Calculated properties

Ta-Ni compound TaNi<sub>5</sub> in Cmmm, (100) facet, 5.4 Å thick; EAM (force field); specific surface energy: 2.02 J/m2
Zr-Ta-Co-Ga compound Zr<sub>5</sub>TaCoGa<sub>2</sub> in Cm, pair in the close arrangement; r²SCAN+SOC; density of states N(E) averaged over approximately E<sub>F</sub> ± 0.4 eV: 0.911 states/eV per atom